- HCl/SnO2(110) (rutile, 0.8 molecules nm⁻² adsorbed on the clean surface), 1.29 nm^2 surface supercell: r2SCAN+rVV10 (remark: from a provisional projection; sensitive to the slab's thickness) ⟨ICOHP⟩ of intact O–Sn back bonds, before modification, surface O sites taking up 1 added H -6.07 eV, mean ICOHP per intact O–Sn back bond in the modified surface, surface O carrying 1 added H -4.13 eV